With RPBE, we obtain for the W monomer on Ta(110) with a quarter of the first-layer atoms replaced by Zn (remark: the same calculation in r2SCAN+rVV10 missed its lab check on metal adatoms; the added element's arrangement is assumed) an atomic adsorption energy with respect to the isolated atom (negative means binding) of -5.832 eV.

With r2SCAN+rVV10, we obtain for Al/Cu(111) (single adatom, 3% biaxial tensile strain) (remark: this method missed its lab check on metal adatoms) an atomic adsorption energy with respect to the isolated atom (negative means binding) of -3.319 eV.

Calculations on a single Rh adatom on monolayer WS2 with HSE06+D3(BJ)//r2SCAN+rVV10 (remark: the same calculation in r2SCAN+rVV10 missed its lab check on metal adatoms) yield an atomic adsorption energy with respect to the isolated atom (negative means binding) of -2.467 eV.

Calculations on an adsorbed Co monomer on the clean (0001) surface of beta-Si₃N₄ with rev-vdW-DF2 (remark: the same calculation in r2SCAN+rVV10 missed its lab check on metal adatoms; the adatom is metastable, as it's lower once it enters or rearranges the surface; the surface is metastable, as it has a lower form) yield an atomic adsorption energy with respect to the isolated atom (negative means binding) of -4.527 eV.

Calculations on a single Ir adatom on Pt(111) under 3% of biaxial compression with RPBE (remark: the same calculation in r2SCAN+rVV10 missed its lab check on metal adatoms) yield an atomic adsorption energy with respect to the isolated atom (negative means binding) of -3.957 eV.

With DFT-PBEsol, we obtain for the Co monomer on Al(111) with a quarter of the first-layer atoms replaced by Sn (remark: the same calculation in r2SCAN+rVV10 missed its lab check on metal adatoms; the adatom is metastable, as it's lower once it enters or rearranges the surface; functionals disagree on its spin; the added element's arrangement is assumed) an atomic adsorption energy with respect to the isolated atom (negative means binding) of -4.764 eV.

With rev-vdW-DF2, we obtain for a single Pb adatom on Si(100)-(2×1):H (1 H per Si dimer atom) (remark: the same calculation in r2SCAN+rVV10 missed its lab check on metal adatoms) an atomic adsorption energy with respect to the isolated atom (negative means binding) of -2.001 eV.

With r2SCAN+rVV10, we obtain for a single Ag adatom on Ag(111) with the in-plane lattice expanded by 1.5% in both directions (remark: this method missed its lab check on metal adatoms) an atomic adsorption energy with respect to the isolated atom (negative means binding) of -2.418 eV.